First-principles data

According to r2SCAN meta-GGA, HfCrCo (Amm2) has an absolute value of the spin moment μ$_S$ at the Hf site (SOC included) of 0.20 μ_B and a total spin moment M$_{spin}$ with spin–orbit coupling (SOC) of 2.09 μB per formula unit.

At the r²SCAN+rVV10 level, orthorhombic Mn1 Sn3 Te4 (Cmmm, No. 65) shows an absolute value of the spin moment μ$_S$ at the Mn site (SOC included) of 4.48 μ_B.

According to r2SCAN meta-GGA, tetragonal Re1 Ru1 Ta3 (P4/mmm, No. 123) has an absolute value of the spin moment μ$_S$ at the Ru site (SOC included) of 0.32 μ_B and a total spin moment M$_{spin}$ with spin–orbit coupling (SOC) of 0.29 μB per formula unit.

According to r²SCAN+U+rVV10, monoclinic Cl1 Mn2 O6 Sb3 (P2/c, No. 13) has an absolute value of the spin moment μ$_S$ at the Mn site (SOC included) of 4.09 μ_B.

At the r2SCAN meta-GGA level, Th2Mn2Si2C (C2/m) shows an absolute value of the spin moment μ$_S$ at the Mn site (SOC included) of 2.64 μ_B.

At the r2SCAN meta-GGA level, cubic Am (Fm-3m, No. 225) shows an absolute value of the spin moment μ$_S$ at the Am site (SOC included) of 6.75 μ_B.

At the r2SCAN meta-GGA level, VCrRhPt (I-4m2) shows an absolute value of the spin moment μ$_S$ at the V site (SOC included) of 1.24 μ_B and an absolute value of the spin moment μ$_S$ at the Cr site (SOC included) of 2.81 μ_B.

At the r²SCAN+rVV10 level, monoclinic Na2 Pu2 Se6 Ti1 (C2/m, No. 12) shows an absolute value of the spin moment μ$_S$ at the Pu site (SOC included) of 4.54 μ_B, an absolute value of the spin moment μ$_S$ at the Ti site (SOC included) of 0.30 μ_B and a total spin moment M$_{spin}$ with spin–orbit coupling (SOC) of 9.70 μB per formula unit.

According to r²SCAN+U, LiPuVF6 (P-31c) has an absolute value of the spin moment μ$_S$ at the Pu site (SOC included) of 4.29 μ_B, an absolute value of the spin moment μ$_S$ at the V site (SOC included) of 2.25 μ_B and a total spin moment M$_{spin}$ with spin–orbit coupling (SOC) of 7.86 μB per formula unit.

At the r2SCAN meta-GGA level, tetragonal Ni2 Pt1 Zn1 (I-4m2, No. 119) shows an absolute value of the spin moment μ$_S$ at the Pt site (SOC included) of 0.19 μ_B and a total spin moment M$_{spin}$ with spin–orbit coupling (SOC) of 1.49 μB per formula unit.

At the r2SCAN meta-GGA level, trigonal Au2 Sc1 Zn2 Zr1 (P-3m1, No. 164) shows an absolute value of the spin moment μ$_S$ at the Sc site (SOC included) of 0.20 μ_B, an absolute value of the spin moment μ$_S$ at the Zr site (SOC included) of 0.35 μ_B and a total spin moment M$_{spin}$ with spin–orbit coupling (SOC) of 0.82 μB per formula unit.

According to r2SCAN meta-GGA, Y2Ni2Pt5Cu (P4/mbm) has an absolute value of the spin moment μ$_S$ at the Ni site (SOC included) of 0.46 μ_B and a total spin moment M$_{spin}$ with spin–orbit coupling (SOC) of 1.27 μB per formula unit.